{"compound": "alpha-quartz SiO2", "space_group": "P3221", "system": "Te on O's site, charge +1, spin 1/2, about C1 symmetry, nucleus: O with 2 Si at 1.62 to 1.63 Å, 3.13 Å from the atom with the most spin", "method": "r²SCAN on HSE06 geometries", "remark": "in a test radical the isotropic part was over 25% off the all-electron value", "isotropic ¹⁷O hyperfine coupling a [MHz]": -5.70, "axial ¹⁷O hyperfine coupling b (A∥ = a + 2b) [MHz]": -3.32}
{"compound": "B2H6 adsorbed on chlorinated monoclinic HfO2(-111), with 2.3 terminal Cl and 6.9 bridging Cl per nm²", "system": "coverage 0.76 per nm², intact", "method": "RPBE-D3//r²SCAN+rVV10", "remark": "not checked against measurements", "adsorption energy (negative if bound) [eV]": -0.25}